Calculated properties

| formula | symmetry | system | functional | remark | result |
|---|---|---|---|---|---|
| strontium nickelate (SrNiO3) | #186 | - | PBEsol+DMFT | - | largest long-lived d-shell local moment in the paramagnetic state 0.004 μ_B; largest instantaneous d-electron local moment 1.175 μ_B |
| HfWSi | #62 | V_Si^{0}, 24-atom cell | rev-vdW-DF2 | - | electronic density of states near the Fermi level (within about 0.4 eV) 0.448 states/eV per atom |
| Ruddlesden-Popper Ba2SnO4 | I4/mmm | Sc substituting for Ba, 1 in 10 | HSE | doubtful: a missing or small moment may come from starting with too little spin, or none | calculated E_LUMO − E_HOMO 0.000 eV |
| (001) Ca3InGa surface | #63 | 7.9 Å film | MACE-MPA-0 (machine-learned potential) | - | surface energy σ 0.6 J/m2 |